DFT results

At the RPA on r2SCAN's orbitals level, a single interstitial Ag atom in a-SiOCN:H with 11% H (charge +1, mean over cells) (remark: not checked against measurements; the glass is a bond-switching model; from 1 of 3 cells) shows a change in the 10 Å migration barrier from the lowest site, relative to r2SCAN of 0.08 eV.